Simulation summary

Task: estimate the r2SCAN meta-GGA result for MgCd2S2Te (P3m1) (+3% biaxial strain in the (0001) plane).
Answer: computed bandgap 0.77 eV

Task: estimate the B1WC result for FrBr2 (C2/m).
Answer: computed bandgap 3.09 eV

Q: What does r2SCAN meta-GGA give for TiSnS4 (P2221)?
A: The computed bandgap is 1.84 eV.

Task: estimate the HISS result for CuGeAs2 (I-42d).
Answer: computed bandgap 0.00 eV

Task: estimate the TASK result for CsSnF2Br (Cm) (-1.5% uniaxial strain along [010]).
Answer: computed bandgap 4.19 eV

Q: What does HISS give for TaNbSi (Fmmm)?
A: The computed bandgap is 0.00 eV.

Task: estimate the LDA (VWN) result for Co2HfGe2 (I4/mmm).
Answer: computed bandgap 0.00 eV

Q: What does HSE06 hybrid DFT give for BeAg2GeS4 (I-42m) (on the lattice of BeAg2SnS4)?
A: The computed bandgap is 1.70 eV.